First-principles data

3-layer stack of α-In2Se3-type In2S3 (fourfold side up) in AcBbA BaCcB CbAaC stacking, atomic planes listed from the bottom, A/B/C for anions and a/b/c for cations / optB86b-vdW (remark: not checked against measurements) / lattice constant (fixed at the monolayer value): 3.882 Å